Calculations on the neutral O self-interstitial (O_{i}) in monoclinic ScCu2InO4 (P2/m, no. 10) (32 atoms/cell) with r²SCAN yield a total magnetization of the cell of 2 Bohr magnetons and a maximum local spin moment of 0.421 Bohr magnetons.

Calculations on a neutral Si vacancy in PbSi4C5 (I-4) (30-atom cell) with r²SCAN (remark: doubtful: the moment doesn't fit the electron count, so bands are partly filled on this k-mesh) yield a total magnetization of the cell of 2.742 Bohr magnetons and a maximum local spin moment of 0.365 Bohr magnetons.

With SCAN, we obtain for As substituting for Se in Pb2SSe (Pm) (25% As) (remark: doubtful: the moment doesn't fit the electron count, so bands are partly filled on this k-mesh) a total magnetization of the cell of 0.610 Bohr magnetons and a maximum local spin moment of 0.121 Bohr magnetons.

With r²SCAN, we obtain for Ge at the Al position (Ge_{Al}) (site 1 of 2) in rhombohedral ScInAl2O6 (R3, no. 146) (site fraction 1/8) (remark: doubtful) a total magnetization of the cell of 0.408 Bohr magnetons and a maximum local spin moment of 0.036 Bohr magnetons.